When monoclinic Nb6C5 (C2/m) is calculated with BLYP, the electronic DOS in a window of about ±0.4 eV centered on the Fermi energy is 0.346 states/eV per atom.

When Sb substituting for Se (next to 3 W) in TaWSe4 (P-6m2) (1 in 16) is calculated with DFT-PBEsol (remark: doubtful), the electronic DOS in a window of about ±0.4 eV centered on the Fermi energy is 0.504 states/eV per atom.

When tungsten mononitride (WN) (P63mc, #186) is calculated with DFT-PBEsol, the electronic DOS in a window of about ±0.4 eV centered on the Fermi energy is 0.680 states/eV per atom.

When W (Im-3m) is calculated with DFT-PBE, the electronic DOS in a window of about ±0.4 eV centered on the Fermi energy is 0.454 states/eV per atom.

We ran DFT-PBE on Cd substituting for Al in Ta3AlC2 (P63/mmc) (25% Cd) and found that its electronic DOS in a window of about ±0.4 eV centered on the Fermi energy is 0.282 states/eV per atom.

When Sn2Pt2S2SbSe5 (Cm, #8) (pair in the far arrangement) is calculated with PBE+D3(BJ), the electronic DOS in a window of about ±0.4 eV centered on the Fermi energy is 0.289 states/eV per atom and the E(pair) − E(isolated defects) is 0.662 eV.

We ran DFT-r2SCAN on Sn at the Sb position in titanium diantimonide (TiSb2) (I4/mcm, #140) (1 of 16 replaced) (remark: doubtful: the average over energy may be far from the value at the Fermi level itself, and can even change the other way) and found that its electronic DOS in a window of about ±0.4 eV centered on the Fermi energy is 0.402 states/eV per atom.

We ran DFT (LDA) on Zr substituting for Hf in Hf2CSn MAX phase (P63/mmc) (25% Zr) and found that its electronic DOS in a window of about ±0.4 eV centered on the Fermi energy is 0.344 states/eV per atom.

We ran vdW-DF-C09 on a neutral Nb-on-Hf antisite defect in HfTaNb2N4 (Pmm2, #25) (simulation box of 32 atoms) and found that its electronic DOS in a window of about ±0.4 eV centered on the Fermi energy is 0.268 states/eV per atom.

We ran DFT (LDA) on HfReS2Se2 (P-6m2) and found that its electronic DOS in a window of about ±0.4 eV centered on the Fermi energy is 0.429 states/eV per atom.

When WAl5 (P6322) is calculated with DFT-PBE, the electronic DOS in a window of about ±0.4 eV centered on the Fermi energy is 0.178 states/eV per atom.

When C at the N position (site 1 of 3) in ordered Hf0.4Zr0.6N (C2/m, #12) (doped with 20% carbon) is calculated with r2SCAN+rVV10, the electronic DOS in a window of about ±0.4 eV centered on the Fermi energy is 0.266 states/eV per atom.